{"formula": "HfMo2 on AlGaAs2(001)", "xc": "r2SCAN", "interface energy [J/m²]": 0.45}
{"formula": "Sc₂O₃(110) deposited on Si(110)", "xc": "r2SCAN+rVV10 with HSE06 band edges", "valence offset (film less substrate) [eV]": -3.78, "conduction offset (film less substrate) [eV]": 0.79}
{"formula": "R-3m AgScO2(11-20) on C2/m ZnV2O6(201)", "xc": "r2SCAN+rVV10", "work of separation [J/m²]": 0.77, "shortest distance across [Å]": 1.85, "interface dipole [eV]": -1.50}
{"formula": "CaZrO₃(100) deposited on Bi₂GeO₅(110)", "xc": "r2SCAN+rVV10 with HSE06 band edges", "valence offset (film less substrate) [eV]": -0.71}
{"formula": "junction between LaScO₃ and KTa₀.₇₅Nb₀.₂₅O₃, pseudomorphic on LaScO₃(001)", "xc": "a dielectric-dependent hybrid + SOC", "hole barrier from the first layer into the second [eV]": -0.152, "calculated first layer's gap [eV]": 6.168, "calculated second layer's gap [eV]": 3.325}
{"formula": "film of TaS₂(0001) on Bi₂Te₂S(0001)", "xc": "r2SCAN+rVV10", "remark": "this method failed a lab check: work of separation", "work of separation [J/m²]": 0.30}
{"formula": "FeAs on Ga2AsSb(001)", "xc": "r2SCAN with HSE06 band edges", "remark": "this method failed its lab check", "electron barrier [eV]": 0.28, "hole barrier [eV]": 0.13}
{"formula": "LaSi₂ on AlSb(110)", "xc": "r2SCAN with HSE06 band edges", "remark": "this method failed a lab check: a barrier's change between two contacts on one III–V crystal; this method failed a lab check: a barrier's change between two nitrides or other such compounds on Si or Ge", "electron barrier [eV]": 0.77, "hole barrier [eV]": 0.80}